DFT results

At the MACE-MPA-0 (machine-learned potential) level, the (10-10) TaRuCo surface (space group #194) (3.6 Å thick film) shows a surface energy γ of 2.8 J m⁻².